r2SCAN meta-GGA run on Hf2TiMo3N6 in P1, neutral N vacancy (site 1 of 2), 36-atom cell finished: DOS within ~0.4 eV of EF = 0.336 states/eV per atom
r2SCAN+SOC run on Al1 Cr8 Hf1 Ta2 in #156, Zr incorporated on the Ta sublattice (next to 12 Cr, 3 Hf and 1 Ta), 1 in every 6 substituted finished: DOS within ~0.4 eV of EF = 0.739 states/eV per atom
DFT-LDA run on Ag1 Cr4 Se8 Zn1 in #119, Br incorporated on the Se sublattice (next to 1 Ag and 3 Cr), 1 in every 16 substituted finished: DOS within ~0.4 eV of EF = 0.289 states/eV per atom, spin polarization near EF = 76.05 %, total spin magnetic moment of the cell = 23.04 Bohr magnetons, maximum local spin moment = 3.319 Bohr magnetons
r2SCAN+rVV10 run on Hf6Co4Cu5Au in Amm2 finished: DOS within ~0.4 eV of EF = 0.678 states/eV per atom
r2SCAN+rVV10 run on orthorhombic YNiO3 finished: DOS within ~0.4 eV of EF = 0.122 states/eV per atom, spin polarization near EF = 98.72 %, maximum local spin moment = 0.961 Bohr magnetons; vs observed: YNiO3 (monoclinic perovskite, P21/c): ordered moment 0.7 μB (for Ni, Ni4+ site of charge-disproportionated structure)
r2SCAN+SOC run on Au1 Cu1 Pt2 in #194 finished: DOS within ~0.4 eV of EF = 0.551 states/eV per atom
r2SCAN+rVV10 run on C5 F1 Ti6 in #12 finished: DOS within ~0.4 eV of EF = 0.307 states/eV per atom
MS-B86bl run on Ni1 Se6 V2 in #12, Sn incorporated on the vanadium sublattice, 1 in every 6 substituted finished: DOS within ~0.4 eV of EF = 0.394 states/eV per atom
r2SCAN+SOC run on Co8 Ta3 W1 in #156 finished: DOS within ~0.4 eV of EF = 1.363 states/eV per atom
optB88-vdW run on Ca3 In1 Pt8 in #8, Na incorporated on the Ca sublattice (next to 4 Ca and 12 Pt), 1 in every 9 substituted finished: DOS within ~0.4 eV of EF = 0.441 states/eV per atom
r2SCAN+SOC run on Bi2 In3 La1 in #15 finished: DOS within ~0.4 eV of EF = 0.526 states/eV per atom
optB88-vdW run on C4 Hf1 Si1 Ti6 in #187, neutral vacant Ti site (site 3 of 3), 48 atoms per supercell finished: DOS within ~0.4 eV of EF = 0.463 states/eV per atom
GAM run on Au1 Pd8 Sr3 in #12, neutral Pd antisite on the Sr site (16-fold site), 36 atoms per supercell finished: DOS within ~0.4 eV of EF = 0.755 states/eV per atom
PBEsol+SOC run on Al6 Fe1 in #63 finished: DOS within ~0.4 eV of EF = 0.327 states/eV per atom
r2SCAN meta-GGA run on Al3 Hf12 Mg1 in #123, neutral vacant Hf site (site 2 of 5), 32 atoms per supercell finished: DOS within ~0.4 eV of EF = 0.767 states/eV per atom
r2SCAN meta-GGA run on B3 Nb2 in #15, Hf incorporated on the Nb sublattice (12-fold site), 1 in every 20 substituted finished: DOS within ~0.4 eV of EF = 0.269 states/eV per atom
vdW-DF-cx run on Al5 Nb1 Ni1 Ru5 in #119, neutral vacant Ru site (next to 6 Al, 2 Nb and 6 Ru), 24 atoms per supercell finished: DOS within ~0.4 eV of EF = 0.392 states/eV per atom
HSE06 hybrid DFT run on C1 Hf1 Te1 Zr1 in #186, neutral vacant Te site, 32 atoms per supercell finished: DOS within ~0.4 eV of EF = 0.258 states/eV per atom
AM05 run on Co2 Hf1 Ni1 Si5 in #156 finished: DOS within ~0.4 eV of EF = 0.383 states/eV per atom
WC run on Al2 Cu1 Ni1 in #225 finished: DOS within ~0.4 eV of EF = 0.241 states/eV per atom
PBEsol+D3(BJ) run on As2 In3 Sb1 in #164, neutral native Sb interstitial, 24 atoms per supercell finished: DOS within ~0.4 eV of EF = 0.346 states/eV per atom
r2SCAN meta-GGA run on Hf1 N1 Zr2 in #36, neutral vacant Hf site, 32 atoms per supercell finished: DOS within ~0.4 eV of EF = 0.694 states/eV per atom
r2SCAN meta-GGA run on NbMoCr4 in F-43m, V substituting for Mo, 1 in 4 finished: DOS within ~0.4 eV of EF = 1.188 states/eV per atom
HISS run on Ba3Cu3Si2 in R-3m, neutral Ba vacancy (14-fold site), 32-atom cell finished: DOS within ~0.4 eV of EF = 0.280 states/eV per atom
HSE12s run on Ag1 Mg2 Ni1 in #123, Au incorporated on the Ag sublattice, 1 in every 8 substituted finished: DOS within ~0.4 eV of EF = 0.320 states/eV per atom
HSE06 hybrid DFT run on WTi7Si5Ge3 in Pm, neutral Ti vacancy (site 3 of 7), 32-atom cell finished: DOS within ~0.4 eV of EF = 0.410 states/eV per atom
EV93 run on FeCo in Pmma finished: DOS within ~0.4 eV of EF = 1.471 states/eV per atom, spin polarization near EF = -26.56 %, maximum local spin moment = 2.401 Bohr magnetons; vs observed: FeCo (CuZn type, Pm-3m): ordered moment 3 μB (for Fe, ordered state)
DFT (PBEsol) run on Hf1 Pt1 Rh1 Zn1 in #119, Ni incorporated on the Pt sublattice, 1 in every 8 substituted finished: DOS within ~0.4 eV of EF = 0.310 states/eV per atom
DFT (PBEsol) run on Nb1 Ta1 W2 in #123, Cr incorporated on the Nb sublattice, 1 in every 8 substituted finished: DOS within ~0.4 eV of EF = 0.676 states/eV per atom
r2SCAN meta-GGA run on Al3 Cu2 Pd1 Zr3 in #157, neutral Zr antisite on the Cu site, 27 atoms per supercell finished: DOS within ~0.4 eV of EF = 0.576 states/eV per atom
r2SCAN+rVV10 run on CrB-type MnB, Lu incorporated on the Mn sublattice, 12.5% Lu substitution finished: DOS within ~0.4 eV of EF = 0.406 states/eV per atom, spin polarization near EF = 5.39 %, total spin magnetic moment of the cell = 14.42 Bohr magnetons, maximum local spin moment = 2.431 Bohr magnetons
rev-vdW-DF2 run on Ba1 Ge6 in #11, neutral vacant Ge site (site 2 of 3), 28 atoms per supercell finished: DOS within ~0.4 eV of EF = 0.280 states/eV per atom